Relaxed structures from a DFT study of these cases:
- tris(methylcyclopentadienyl)yttrium adsorbed on amorphous Si3N4 with 4.3 NH2 and 4.3 NH per nm²
- the reaction N-H* + Y(MeCp)3 → N-Y(MeCp)2* + MeCpH (Y(MeCp)3 = tris(methylcyclopentadienyl)yttrium) on amorphous Si3N4 with 4.3 NH2 and 4.3 NH per nm²

They can include metastable forms and reference structures, such as a clean host or a free molecule. Learned potentials proposed many of the starting structures, and made any amorphous part.

A slab (C18H49N46Si31Y), relaxed in r2SCAN+rVV10 with the first 39 atoms held:
145
Lattice="10.7284 0 0 0.5929 10.8538 0 0 0 32.5" pbc="T T F"
H 2.188 4.547 6
H 5.754 2.33 6.18
H 10.494 4.26 6.169
H 3.997 7.335 6.398
H 6.981 8.052 6.418
H 3.483 2.948 6.589
H 6.258 10.457 6.727
H 5.228 4.858 6.786
Si 1.007 4.578 6.898
H 1.956 8.568 7.009
H 10.335 1.802 7.178
N 3.734 6.919 7.282
Si 5.192 1.868 7.478
N 3.711 2.662 7.536
N 8.811 6.255 7.483
H 2.967 10.382 7.474
N 5.474 0.144 7.553
H 8.732 0.884 7.606
H 11.187 8.916 7.608
N 0.959 6.191 7.706
Si 7.428 7.49 7.714
N 8.138 0.096 7.828
Si 4.791 5.75 7.882
Si 2.231 7.385 7.867
N 10.335 8.554 8.019
N 1.193 3.546 8.276
Si 10.277 6.88 8.401
N 3.258 10.443 8.433
Si 10.619 2.415 8.501
N 6.178 6.616 8.522
Si 6.696 0.455 8.708
N 6.376 2.136 8.84
Si 2.89 3.427 8.774
Si 9.291 9.658 8.783
Si 8.696 4.95 8.914
N 7.897 8.588 8.904
N 9.094 3.269 8.985
N 3.942 4.813 9.137
N 2.371 7.853 9.543
Si 2.261 0.794 9.617
N 0.539 1.14 9.564
Si 3.487 9.259 9.628
Si 7.5 3.027 9.839
N 9.799 5.964 9.781
N 7.276 4.74 9.896
N 3.072 2.263 10.002
N 4.981 8.625 9.998
Si 6.639 8.917 10.04
Si 6.424 6.199 10.216
N 7.1 10.531 10.345
N 9.642 10.53 10.317
Si 3.925 5.091 10.825
N 3.432 10.559 10.806
Si 10.528 0.266 10.899
Si 1.965 7.064 11.102
N 7.033 7.589 11.101
N 5.012 6.282 11.247
N 2.301 5.338 11.284
Si 10.031 5.746 11.438
N 7.803 2.452 11.456
Si 8.421 10.346 11.512
Si 3.662 2.449 11.623
N 4.641 3.789 11.594
Si 4.705 7.943 11.614
N 0.967 9.67 11.585
N 11.107 7.049 11.75
N 10.518 4.11 11.795
N 3.036 7.989 12.14
N 4.745 1.269 12.246
N 10.5 1.35 12.285
Si 9.443 2.764 12.275
Si 4.383 10.705 12.26
Si 1.435 4.245 12.371
Si 10.633 8.575 12.409
N 8.956 8.866 12.365
H 5.113 3.991 12.475
N 8.735 6.032 12.515
Si 7.917 7.514 12.546
Si 6.459 1.786 12.552
N 2.235 2.708 12.6
N 5.261 9.276 12.589
Si 2.139 9.362 12.823
N 7.387 0.394 12.906
Si 1.297 1.393 13.249
H 8.538 5.31 13.198
N 2.936 10.825 13.307
H 5.762 9.116 13.457
H 7.849 10.678 13.73
N 6.227 2.941 13.787
N 0.852 8.819 13.849
N 9.055 3.253 13.897
N 1.302 4.856 13.996
N 7.038 7.64 14.038
H 7.022 3.49 14.082
H 0.885 5.777 14.068
H 9.821 3.75 14.338
H 6.412 6.878 14.271
H 8.684 2.56 14.534
H 5.582 2.74 14.542
H 2.171 4.868 14.518
H 3.778 1.572 14.717
H 0.931 8.241 14.672
H 7.618 7.83 14.845
N 0.88 1.814 14.912
H 0.848 2.835 14.959
H 10.667 1.496 15.124
C 3.971 1.776 15.758
H 2.863 9.568 15.763
H 3.481 3.948 15.963
H 10.98 10.16 15.96
H 10.847 4.298 16.337
C 3.799 3.019 16.415
H 5.198 10.646 16.521
C 4.406 0.837 16.712
C 2.323 9.766 16.677
C 0.951 10.109 16.783
Y 1.794 1.488 17.306
C 0.264 3.784 17.277
H 9.306 2.313 17.355
C 10.188 2.745 17.809
C 4.118 2.83 17.775
C 4.484 1.477 17.973
C 2.866 9.79 17.977
H 2.043 4.826 18.094
C 0.664 10.334 18.14
C 1.274 4.076 18.21
H 3.884 9.55 18.247
H 4.11 3.588 18.544
H 10.429 10.611 18.543
C 1.85 10.157 18.892
C 10.712 2.413 19.076
C 5.005 0.898 19.25
C 1.121 3.217 19.325
H 5.454 10.672 19.297
H 6.078 1.085 19.353
H 10.307 1.686 19.761
H 4.518 1.341 20.121
H 2.912 3.638 20.45
C 1.981 10.186 20.382
C 1.9 3.26 20.602
H 2.982 10.494 20.693
H 0.669 0.011 20.842
H 1.803 9.193 20.808
H 1.976 2.273 21.064
H 1.418 3.919 21.331

A slab (C18H49N46Si31Y), relaxed in r2SCAN+rVV10 with the first 39 atoms held:
145
Lattice="10.7284 0 0 0.5929 10.8538 0 0 0 32.5" pbc="T T F"
H 2.188 4.547 6
H 5.754 2.33 6.18
H 10.494 4.26 6.169
H 3.997 7.335 6.398
H 6.981 8.052 6.418
H 3.483 2.948 6.589
H 6.258 10.457 6.727
H 5.228 4.858 6.786
Si 1.007 4.578 6.898
H 1.956 8.568 7.009
H 10.335 1.802 7.178
N 3.734 6.919 7.282
Si 5.192 1.868 7.478
N 3.711 2.662 7.536
N 8.811 6.255 7.483
H 2.967 10.382 7.474
N 5.474 0.144 7.553
H 8.732 0.884 7.606
H 11.187 8.916 7.608
N 0.959 6.191 7.706
Si 7.428 7.49 7.714
N 8.138 0.096 7.828
Si 4.791 5.75 7.882
Si 2.231 7.385 7.867
N 10.335 8.554 8.019
N 1.193 3.546 8.276
Si 10.277 6.88 8.401
N 3.258 10.443 8.433
Si 10.619 2.415 8.501
N 6.178 6.616 8.522
Si 6.696 0.455 8.708
N 6.376 2.136 8.84
Si 2.89 3.427 8.774
Si 9.291 9.658 8.783
Si 8.696 4.95 8.914
N 7.897 8.588 8.904
N 9.094 3.269 8.985
N 3.942 4.813 9.137
N 2.371 7.853 9.543
Si 2.249 0.798 9.611
N 0.527 1.134 9.563
Si 3.47 9.265 9.638
Si 7.498 3.03 9.845
N 9.787 5.977 9.785
N 7.276 4.747 9.898
N 3.072 2.26 9.993
N 4.975 8.639 9.979
Si 6.627 8.925 10.009
Si 6.416 6.203 10.217
N 7.102 10.528 10.347
N 9.652 10.494 10.316
Si 3.923 5.084 10.829
N 3.387 10.566 10.812
Si 10.527 0.258 10.913
Si 1.985 7.071 11.115
N 6.98 7.63 11.13
N 5.008 6.28 11.24
N 2.308 5.343 11.298
Si 10.035 5.748 11.438
N 7.79 2.459 11.462
Si 8.432 10.288 11.499
Si 3.641 2.442 11.622
N 4.638 3.777 11.604
Si 4.747 7.955 11.606
N 0.946 9.669 11.64
N 10.513 4.117 11.783
N 0.391 7.04 11.761
N 3.068 8.022 12.13
N 4.72 1.248 12.23
N 10.476 1.354 12.277
Si 9.445 2.771 12.272
Si 4.317 10.708 12.28
Si 1.43 4.242 12.384
N 8.954 8.821 12.384
Si 6.438 1.745 12.522
H 5.093 3.985 12.491
N 8.721 6.015 12.515
Si 10.638 8.545 12.45
N 2.208 2.695 12.573
Si 7.898 7.485 12.573
N 5.223 9.284 12.665
H 6.19 9.591 12.746
N 7.263 0.275 12.86
Si 2.127 9.346 12.866
H 8.515 5.265 13.166
Si 1.263 1.396 13.284
N 2.911 10.816 13.342
H 7.655 0.059 13.765
N 6.252 2.841 13.814
N 9.088 3.232 13.914
N 0.864 8.759 13.892
N 1.282 4.832 14.004
H 6.112 8 13.972
H 7.085 3.312 14.149
H 0.84 5.74 14.084
H 4.419 5.944 14.136
H 6.578 6.451 14.109
N 6.94 7.404 14.057
H 9.861 3.778 14.29
H 2.14 4.874 14.548
H 8.939 2.461 14.558
H 5.608 2.599 14.553
H 1 8.097 14.643
H 3.801 8.472 14.817
H 6.373 10.351 14.782
N 0.841 1.681 14.917
H 9.472 6.559 14.993
C 4.199 6.296 15.138
H 0.785 2.643 15.226
H 9.115 9.386 15.241
H 3.839 3.506 15.495
C 3.827 7.623 15.484
H 1.368 1.132 15.579
C 6.39 10.173 15.846
H 8.707 0.14 15.937
C 9.768 6.44 16.04
H 7.465 4.577 16.085
H 10.415 5.559 16.097
C 8.967 9.971 16.153
C 4.106 5.485 16.29
H 10.369 7.306 16.322
H 5.331 3.692 16.42
C 4.282 4.001 16.365
H 4.244 10.322 16.359
C 7.551 9.94 16.636
Y 6.187 7.609 16.698
C 5.263 10.177 16.685
C 7.567 5.311 16.874
C 3.524 7.634 16.862
H 9.654 9.578 16.902
C 8.599 6.291 16.957
H 3.788 3.598 17.251
C 3.722 6.326 17.359
H 3.18 8.48 17.436
C 6.783 5.399 18.044
C 7.111 9.789 17.967
C 5.7 9.903 17.999
C 8.417 6.988 18.159
H 5.943 4.775 18.299
H 3.549 6.002 18.376
H 9.055 7.784 18.513
C 7.28 6.466 18.823
H 7.746 9.625 18.825
H 5.08 9.841 18.882
H 6.898 6.784 19.784

A slab (C18H49N46Si31Y), relaxed in r2SCAN+rVV10 with the first 39 atoms held:
145
Lattice="10.7284 0 0 0.5929 10.8538 0 0 0 32.5" pbc="T T F"
H 2.188 4.547 6
H 5.754 2.33 6.18
H 10.494 4.26 6.169
H 3.997 7.335 6.398
H 6.981 8.052 6.418
H 3.483 2.948 6.589
H 6.258 10.457 6.727
H 5.228 4.858 6.786
Si 1.007 4.578 6.898
H 1.956 8.568 7.009
H 10.335 1.802 7.178
N 3.734 6.919 7.282
Si 5.192 1.868 7.478
N 3.711 2.662 7.536
N 8.811 6.255 7.483
H 2.967 10.382 7.474
N 5.474 0.144 7.553
H 8.732 0.884 7.606
H 11.187 8.916 7.608
N 0.959 6.191 7.706
Si 7.428 7.49 7.714
N 8.138 0.096 7.828
Si 4.791 5.75 7.882
Si 2.231 7.385 7.867
N 10.335 8.554 8.019
N 1.193 3.546 8.276
Si 10.277 6.88 8.401
N 3.258 10.443 8.433
Si 10.619 2.415 8.501
N 6.178 6.616 8.522
Si 6.696 0.455 8.708
N 6.376 2.136 8.84
Si 2.89 3.427 8.774
Si 9.291 9.658 8.783
Si 8.696 4.95 8.914
N 7.897 8.588 8.904
N 9.094 3.269 8.985
N 3.942 4.813 9.137
N 2.371 7.853 9.543
N 0.551 1.14 9.543
Si 2.272 0.798 9.613
Si 3.491 9.259 9.629
Si 7.494 3.031 9.838
N 9.802 5.96 9.789
N 7.277 4.743 9.895
N 3.068 2.273 10.013
N 4.987 8.626 9.989
Si 6.642 8.923 10.042
Si 6.428 6.205 10.219
N 7.105 10.536 10.339
N 9.646 10.549 10.294
Si 3.929 5.089 10.829
N 3.444 10.564 10.8
Si 10.53 0.279 10.869
Si 1.979 7.07 11.105
N 7.022 7.6 11.119
N 5.013 6.283 11.237
N 2.321 5.349 11.343
N 7.787 2.463 11.459
Si 10.036 5.755 11.452
Si 8.437 10.353 11.494
Si 3.653 2.454 11.638
N 4.645 3.789 11.607
Si 4.728 7.948 11.611
N 0.98 9.695 11.57
N 0.395 7.052 11.755
N 10.532 4.129 11.854
N 3.049 8.012 12.113
N 4.745 1.271 12.239
N 10.488 1.368 12.232
Si 9.434 2.774 12.269
N 8.99 8.876 12.311
Si 4.393 10.704 12.255
Si 1.46 4.265 12.439
Si 10.657 8.59 12.384
Si 6.452 1.768 12.539
H 5.098 4.018 12.488
N 8.733 6.048 12.523
N 2.232 2.71 12.629
Si 7.937 7.547 12.556
N 5.275 9.283 12.581
Si 2.158 9.377 12.799
N 7.392 0.385 12.894
Si 1.263 1.378 13.212
H 8.563 5.348 13.235
N 2.954 10.836 13.296
H 5.795 9.127 13.442
H 7.812 10.642 13.691
N 6.188 2.846 13.839
H 3.788 6.271 13.775
N 0.877 8.814 13.835
N 8.995 3.169 13.907
N 1.432 4.913 14.099
N 7.16 7.805 14.067
H 6.93 3.416 14.217
H 0.773 5.685 14.167
H 8.552 2.394 14.39
H 9.829 3.386 14.441
H 6.489 7.14 14.442
H 5.426 2.668 14.474
H 1.015 8.089 14.523
H 1.076 4.163 14.695
C 4.224 6.535 14.724
N 0.69 1.687 14.809
H 7.783 8.104 14.806
H 10.577 1.159 15.012
H 5.533 4.801 15.169
H 3.331 8.534 15.156
H 3.199 2.817 15.418
H 1.372 1.462 15.524
C 5.133 5.753 15.474
C 3.959 7.71 15.458
H 10.433 6.844 15.777
H 1.379 8.869 16.404
C 3.112 3.105 16.459
C 5.43 6.434 16.678
C 11.041 6.925 16.67
C 4.682 7.637 16.669
H 0.905 3.046 16.832
Y 2.759 5.709 16.753
C 1.18 7.994 17.004
H 5.221 3.435 17.075
C 1.902 3.235 17.197
C 4.171 3.445 17.323
H 7.451 6.535 17.379
H 4.725 8.4 17.432
H 6.664 5.003 17.72
C 6.496 6.08 17.664
H 10.436 5.119 17.822
C 11.017 6.027 17.76
C 1.709 7.756 18.288
C 2.233 3.654 18.494
H 2.969 9.486 18.457
C 3.635 3.813 18.581
H 6.26 6.44 18.667
C 1.161 6.532 18.748
C 2.547 8.702 19.087
H 1.534 3.83 19.297
H 5.43 4.398 19.617
H 3.371 8.201 19.601
H 1.344 6.1 19.722
C 4.394 4.139 19.829
H 1.942 9.193 19.854
H 3.943 4.971 20.376
H 4.405 3.281 20.508

A slab (C18H49N46Si31Y), relaxed in r2SCAN+rVV10 with the first 39 atoms held:
145
Lattice="10.7284 0 0 0.5929 10.8538 0 0 0 32.5" pbc="T T F"
H 2.188 4.547 6
H 5.754 2.33 6.18
H 10.494 4.26 6.169
H 3.997 7.335 6.398
H 6.981 8.052 6.418
H 3.483 2.948 6.589
H 6.258 10.457 6.727
H 5.228 4.858 6.786
Si 1.007 4.578 6.898
H 1.956 8.568 7.009
H 10.335 1.802 7.178
N 3.734 6.919 7.282
Si 5.192 1.868 7.478
N 3.711 2.662 7.536
N 8.811 6.255 7.483
H 2.967 10.382 7.474
N 5.474 0.144 7.553
H 8.732 0.884 7.606
H 11.187 8.916 7.608
N 0.959 6.191 7.706
Si 7.428 7.49 7.714
N 8.138 0.096 7.828
Si 4.791 5.75 7.882
Si 2.231 7.385 7.867
N 10.335 8.554 8.019
N 1.193 3.546 8.276
Si 10.277 6.88 8.401
N 3.258 10.443 8.433
Si 10.619 2.415 8.501
N 6.178 6.616 8.522
Si 6.696 0.455 8.708
N 6.376 2.136 8.84
Si 2.89 3.427 8.774
Si 9.291 9.658 8.783
Si 8.696 4.95 8.914
N 7.897 8.588 8.904
N 9.094 3.269 8.985
N 3.942 4.813 9.137
N 2.371 7.853 9.543
Si 2.252 0.8 9.609
N 0.531 1.133 9.556
Si 3.475 9.265 9.635
Si 7.497 3.031 9.836
N 9.805 5.956 9.788
N 7.269 4.741 9.883
N 3.074 2.259 9.993
Si 6.648 8.909 10.039
N 4.98 8.659 10.05
Si 6.423 6.198 10.217
N 9.644 10.507 10.315
N 7.1 10.523 10.352
Si 3.913 5.096 10.826
N 3.398 10.565 10.806
Si 10.524 0.258 10.898
Si 1.947 7.06 11.104
N 7.05 7.584 11.09
N 5.008 6.287 11.246
N 2.284 5.342 11.26
N 7.789 2.468 11.451
Si 10.037 5.725 11.453
Si 8.427 10.33 11.512
Si 3.652 2.444 11.619
N 4.626 3.792 11.601
Si 4.675 7.937 11.628
N 0.954 9.667 11.611
N 10.535 4.102 11.839
N 11.094 7.048 11.769
N 4.747 1.252 12.212
N 3.015 7.98 12.155
Si 4.362 10.708 12.245
N 10.485 1.341 12.268
Si 9.439 2.76 12.277
Si 1.476 4.256 12.411
Si 10.625 8.57 12.437
N 8.945 8.856 12.391
Si 6.457 1.776 12.533
H 5.069 4.005 12.491
N 8.703 5.988 12.498
Si 7.928 7.485 12.536
N 2.224 2.678 12.578
N 5.215 9.247 12.688
Si 2.127 9.364 12.844
N 7.405 0.4 12.881
Si 1.269 1.391 13.237
H 8.602 5.316 13.252
N 2.949 10.815 13.32
H 4.935 9.072 13.653
H 7.957 10.738 13.745
N 6.181 2.88 13.812
N 9.012 3.162 13.911
N 1.649 4.982 13.948
N 0.849 8.819 13.885
H 1.431 5.959 14.068
H 6.367 6.723 14.059
N 7.051 7.479 14.061
H 6.521 8.343 14.106
H 6.954 3.406 14.194
H 8.613 2.386 14.43
H 9.846 3.444 14.419
H 5.462 2.672 14.489
H 9.898 6.714 14.737
H 0.933 8.181 14.663
N 0.79 1.823 14.834
H 1.427 4.453 14.779
H 6.336 10.365 14.797
H 5.337 5.178 15.038
H 10.736 1.299 15.205
H 8.965 10.038 15.442
H 1.544 1.782 15.509
H 4.105 7.51 15.558
H 8.57 4.672 15.835
C 9.691 6.596 15.79
C 6.743 10.156 15.778
C 5.331 5.695 15.989
C 8.12 10.033 16.119
C 4.686 6.928 16.263
C 8.986 5.514 16.367
H 3.913 9.715 16.374
Y 7.306 7.533 16.612
H 10.594 8.41 16.712
H 3.691 0.533 16.759
C 10.061 7.476 16.826
C 5.972 10.093 16.952
C 4.502 10.352 17.04
C 5.884 5.216 17.19
H 6.441 4.298 17.309
C 8.187 9.879 17.517
C 4.846 7.194 17.638
C 8.922 5.74 17.758
C 6.866 9.877 18.025
C 9.582 6.957 18.052
H 9.086 9.781 18.104
H 4.132 10.21 18.055
C 5.607 6.15 18.218
H 4.438 8.032 18.18
H 8.483 5.077 18.489
H 6.587 9.799 19.068
C 9.831 7.511 19.42
H 10.372 8.457 19.371
C 5.903 6.002 19.677
H 6.758 5.35 19.857
H 10.439 6.822 20.011
H 8.907 7.684 19.979
H 6.113 6.966 20.147
H 5.049 5.568 20.206

A slab (C18H49N46Si31Y), relaxed in r2SCAN+rVV10 with the first 39 atoms held:
145
Lattice="10.7284 0 0 0.5929 10.8538 0 0 0 32.5" pbc="T T F"
H 2.188 4.547 6
H 5.754 2.33 6.18
H 10.494 4.26 6.169
H 3.997 7.335 6.398
H 6.981 8.052 6.418
H 3.483 2.948 6.589
H 6.258 10.457 6.727
H 5.228 4.858 6.786
Si 1.007 4.578 6.898
H 1.956 8.568 7.009
H 10.335 1.802 7.178
N 3.734 6.919 7.282
Si 5.192 1.868 7.478
N 3.711 2.662 7.536
N 8.811 6.255 7.483
H 2.967 10.382 7.474
N 5.474 0.144 7.553
H 8.732 0.884 7.606
H 11.187 8.916 7.608
N 0.959 6.191 7.706
Si 7.428 7.49 7.714
N 8.138 0.096 7.828
Si 4.791 5.75 7.882
Si 2.231 7.385 7.867
N 10.335 8.554 8.019
N 1.193 3.546 8.276
Si 10.277 6.88 8.401
N 3.258 10.443 8.433
Si 10.619 2.415 8.501
N 6.178 6.616 8.522
Si 6.696 0.455 8.708
N 6.376 2.136 8.84
Si 2.89 3.427 8.774
Si 9.291 9.658 8.783
Si 8.696 4.95 8.914
N 7.897 8.588 8.904
N 9.094 3.269 8.985
N 3.942 4.813 9.137
N 2.371 7.853 9.543
Si 2.267 0.795 9.616
N 0.546 1.139 9.553
Si 3.489 9.259 9.628
Si 7.493 3.031 9.839
N 9.801 5.963 9.788
N 7.275 4.743 9.893
N 3.072 2.267 10.007
N 4.983 8.623 9.993
Si 6.639 8.92 10.04
Si 6.425 6.203 10.219
N 7.102 10.533 10.342
N 9.644 10.537 10.303
Si 3.92 5.094 10.824
N 3.436 10.558 10.804
Si 10.524 0.277 10.884
Si 1.969 7.067 11.098
N 7.023 7.599 11.114
N 5.012 6.28 11.245
N 2.299 5.344 11.283
N 7.779 2.465 11.462
Si 10.035 5.749 11.45
Si 8.43 10.345 11.501
Si 3.649 2.449 11.635
N 4.632 3.792 11.607
Si 4.717 7.943 11.614
N 0.969 9.691 11.592
N 10.526 4.117 11.828
N 0.389 7.053 11.758
N 3.039 8 12.124
N 4.741 1.269 12.243
N 10.475 1.365 12.251
Si 9.426 2.779 12.271
N 8.979 8.87 12.338
Si 4.385 10.704 12.262
Si 1.458 4.264 12.399
Si 10.648 8.582 12.405
Si 6.448 1.771 12.548
H 5.081 4.038 12.482
N 8.729 6.036 12.516
N 2.221 2.703 12.609
Si 7.931 7.529 12.552
N 5.253 9.275 12.597
Si 2.151 9.376 12.813
N 7.384 0.384 12.894
Si 1.256 1.388 13.221
H 8.582 5.339 13.24
N 2.943 10.839 13.301
H 5.833 9.128 13.42
H 7.852 10.663 13.715
N 6.187 2.815 13.877
N 8.992 3.214 13.899
N 0.874 8.816 13.859
N 1.54 4.996 13.976
H 1.092 5.903 14.025
N 7.112 7.747 14.051
H 6.831 3.52 14.197
H 8.491 2.492 14.405
H 5.329 2.751 14.4
H 9.833 3.41 14.432
H 6.424 7.067 14.363
H 3.501 7.263 14.426
H 0.989 8.131 14.591
H 1.19 4.395 14.715
N 0.708 1.739 14.82
H 7.722 7.956 14.83
H 4.625 4.896 14.864
H 10.577 1.253 15.049
C 4.171 7.04 15.246
H 1.384 1.533 15.545
C 4.804 5.783 15.455
H 3.587 9.73 15.61
H 2.7 3.137 15.804
H 10.569 6.325 15.784
H 5.319 9.922 15.759
H 9.917 7.894 16.226
C 4.655 7.953 16.207
C 4.448 9.43 16.209
C 5.645 5.909 16.581
C 10.294 6.955 16.638
H 1.787 8.903 16.627
H 10.713 3.998 16.689
C 2.84 3.358 16.853
H 6.269 5.141 17.011
H 5.044 3.254 17.052
H 9.468 6.451 17.141
C 5.523 7.237 17.064
H 4.337 9.844 17.213
Y 3.126 5.956 17.445
H 10.772 2.445 17.5
C 4.082 3.424 17.509
C 1.692 8.222 17.46
C 0.333 3.495 17.595
C 0.694 7.219 17.594
C 1.811 3.621 17.806
H 6.068 7.659 17.899
H 10.509 3.907 18.439
C 2.483 8.221 18.629
H 3.305 8.886 18.845
C 3.852 3.791 18.851
C 0.881 6.611 18.853
C 2.449 3.884 19.035
H 10.995 5.825 19.262
C 1.992 7.208 19.486
H 4.603 3.914 19.619
H 1.948 4.113 19.964
H 2.366 6.97 20.472

A slab (C18H49N46Si31Y), relaxed in r2SCAN+rVV10 with the first 39 atoms held:
145
Lattice="10.7284 0 0 0.5929 10.8538 0 0 0 32.5" pbc="T T F"
H 2.188 4.547 6
H 5.754 2.33 6.18
H 10.494 4.26 6.169
H 3.997 7.335 6.398
H 6.981 8.052 6.418
H 3.483 2.948 6.589
H 6.258 10.457 6.727
H 5.228 4.858 6.786
Si 1.007 4.578 6.898
H 1.956 8.568 7.009
H 10.335 1.802 7.178
N 3.734 6.919 7.282
Si 5.192 1.868 7.478
N 3.711 2.662 7.536
N 8.811 6.255 7.483
H 2.967 10.382 7.474
N 5.474 0.144 7.553
H 8.732 0.884 7.606
H 11.187 8.916 7.608
N 0.959 6.191 7.706
Si 7.428 7.49 7.714
N 8.138 0.096 7.828
Si 4.791 5.75 7.882
Si 2.231 7.385 7.867
N 10.335 8.554 8.019
N 1.193 3.546 8.276
Si 10.277 6.88 8.401
N 3.258 10.443 8.433
Si 10.619 2.415 8.501
N 6.178 6.616 8.522
Si 6.696 0.455 8.708
N 6.376 2.136 8.84
Si 2.89 3.427 8.774
Si 9.291 9.658 8.783
Si 8.696 4.95 8.914
N 7.897 8.588 8.904
N 9.094 3.269 8.985
N 3.942 4.813 9.137
N 2.371 7.853 9.543
Si 2.247 0.796 9.611
N 0.525 1.132 9.563
Si 3.472 9.264 9.635
Si 7.494 3.033 9.84
N 9.797 5.966 9.791
N 7.273 4.748 9.891
N 3.066 2.26 9.992
N 4.976 8.638 9.987
Si 6.629 8.923 10.011
Si 6.415 6.202 10.217
N 7.099 10.528 10.343
N 9.647 10.492 10.316
Si 3.914 5.093 10.827
N 3.387 10.562 10.809
Si 10.522 0.251 10.906
Si 1.981 7.08 11.112
N 6.988 7.624 11.125
N 5.006 6.284 11.241
N 2.294 5.354 11.276
N 7.776 2.469 11.458
Si 10.049 5.739 11.452
Si 8.425 10.302 11.501
Si 3.63 2.444 11.62
N 4.62 3.784 11.606
Si 4.746 7.958 11.615
N 0.951 9.666 11.635
N 10.531 4.11 11.832
N 0.392 7.049 11.762
N 3.065 8.022 12.145
N 4.714 1.252 12.218
N 10.454 1.34 12.273
Si 9.43 2.773 12.27
Si 4.318 10.71 12.273
Si 1.47 4.268 12.414
Si 10.633 8.551 12.445
N 8.949 8.833 12.385
Si 6.42 1.763 12.515
H 5.04 4.005 12.505
N 8.725 6.01 12.512
N 2.2 2.683 12.575
Si 7.909 7.48 12.563
N 5.226 9.289 12.672
H 6.192 9.601 12.751
N 7.254 0.302 12.851
Si 2.129 9.359 12.87
Si 1.242 1.4 13.242
H 8.59 5.293 13.218
N 2.912 10.831 13.331
H 7.574 0.071 13.78
N 6.185 2.841 13.821
N 9.007 3.191 13.898
N 0.851 8.79 13.896
N 1.628 4.988 13.953
N 6.952 7.408 14.045
H 6.162 8.056 14.004
H 1.531 5.983 14.079
H 6.521 6.483 14.078
H 6.949 3.392 14.183
H 8.59 2.448 14.449
H 9.835 3.483 14.409
H 5.488 2.614 14.514
H 4.145 7.521 14.606
H 0.947 8.174 14.69
N 0.763 1.845 14.836
H 1.434 4.47 14.796
H 8.911 9.553 14.825
H 6.331 10.446 15.074
H 10.713 1.319 15.215
H 8.19 4.928 15.307
H 1.521 1.803 15.507
C 4.339 7.447 15.668
C 8.379 9.793 15.735
H 4.76 5.277 15.943
C 7.031 10.233 15.87
H 9.99 6.809 15.962
C 8.28 5.41 16.267
C 4.659 6.264 16.373
H 4.025 9.532 16.36
C 9.239 6.39 16.618
Y 6.936 7.706 16.641
C 4.251 8.502 16.598
C 8.913 9.635 17.024
H 9.916 9.302 17.246
C 6.761 10.337 17.25
C 7.509 5.126 17.41
H 6.695 4.418 17.468
C 4.76 6.598 17.742
H 5.834 10.668 17.692
C 4.514 7.985 17.889
C 9.04 6.712 17.977
C 7.912 9.946 17.975
C 7.958 5.943 18.472
H 4.953 5.912 18.553
H 9.628 7.403 18.562
H 4.166 9.773 19.028
C 4.409 8.722 19.189
C 8.076 9.982 19.462
H 3.617 8.296 19.812
H 5.331 8.682 19.776
H 8.851 10.695 19.753
C 7.46 5.923 19.885
H 8.367 9.012 19.876
H 6.712 5.141 20.022
H 7.15 10.288 19.95
H 7.002 6.869 20.19
H 8.275 5.723 20.585

A slab (H28N46Si31), relaxed in r2SCAN+rVV10 with the first 39 atoms held:
105
Lattice="10.7284 0 0 0.5929 10.8538 0 0 0 32.5" pbc="T T F"
H 2.188 4.547 6
H 5.754 2.33 6.18
H 10.494 4.26 6.169
H 3.997 7.335 6.398
H 6.981 8.052 6.418
H 3.483 2.948 6.589
H 6.258 10.457 6.727
H 5.228 4.858 6.786
Si 1.007 4.578 6.898
H 1.956 8.568 7.009
H 10.335 1.802 7.178
N 3.734 6.919 7.282
Si 5.192 1.868 7.478
N 3.711 2.662 7.536
N 8.811 6.255 7.483
H 2.967 10.382 7.474
N 5.474 0.144 7.553
H 8.732 0.884 7.606
H 11.187 8.916 7.608
N 0.959 6.191 7.706
Si 7.428 7.49 7.714
N 8.138 0.096 7.828
Si 4.791 5.75 7.882
Si 2.231 7.385 7.867
N 10.335 8.554 8.019
N 1.193 3.546 8.276
Si 10.277 6.88 8.401
N 3.258 10.443 8.433
Si 10.619 2.415 8.501
N 6.178 6.616 8.522
Si 6.696 0.455 8.708
N 6.376 2.136 8.84
Si 2.89 3.427 8.774
Si 9.291 9.658 8.783
Si 8.696 4.95 8.914
N 7.897 8.588 8.904
N 9.094 3.269 8.985
N 3.942 4.813 9.137
N 2.371 7.853 9.543
Si 2.257 0.797 9.612
N 0.537 1.139 9.56
Si 3.472 9.264 9.641
Si 7.495 3.03 9.846
N 9.789 5.978 9.785
N 7.28 4.75 9.907
N 3.077 2.262 9.995
N 4.974 8.642 9.991
Si 6.623 8.932 10.008
Si 6.404 6.204 10.217
N 7.104 10.533 10.342
N 9.654 10.518 10.303
Si 3.923 5.075 10.826
N 3.397 10.567 10.814
Si 10.532 0.261 10.899
Si 2.002 7.067 11.114
N 6.936 7.641 11.147
N 4.995 6.274 11.226
N 2.307 5.333 11.293
Si 10.042 5.755 11.439
N 7.783 2.455 11.466
Si 8.437 10.293 11.486
Si 3.644 2.439 11.624
N 4.641 3.773 11.607
Si 4.784 7.948 11.631
N 0.96 9.67 11.615
N 10.506 4.113 11.774
N 0.411 7.035 11.756
N 3.08 8.013 12.141
N 4.72 1.247 12.239
N 10.472 1.351 12.268
Si 9.439 2.767 12.265
N 8.97 8.815 12.308
Si 4.325 10.701 12.285
Si 1.423 4.234 12.365
Si 10.643 8.549 12.411
Si 6.436 1.735 12.534
H 5.096 4.003 12.486
N 8.762 6.048 12.539
N 2.203 2.692 12.573
Si 7.892 7.498 12.564
N 5.224 9.286 12.694
H 6.186 9.58 12.84
N 7.266 0.265 12.862
Si 2.134 9.345 12.85
H 8.394 5.257 13.054
Si 1.254 1.388 13.269
N 2.905 10.818 13.337
H 7.649 0.026 13.764
N 6.245 2.809 13.843
N 9.08 3.215 13.909
N 0.85 8.773 13.871
N 1.284 4.835 13.996
N 6.972 7.419 13.999
H 0.92 5.779 14.055
H 7.051 3.307 14.198
H 6.226 8.052 14.239
H 9.829 3.8 14.269
H 8.981 2.431 14.545
H 5.523 2.632 14.523
H 2.147 4.796 14.526
H 0.95 8.105 14.62
H 7.392 6.995 14.81
N 0.816 1.664 14.906
H 0.729 2.625 15.205
H 1.385 1.145 15.56
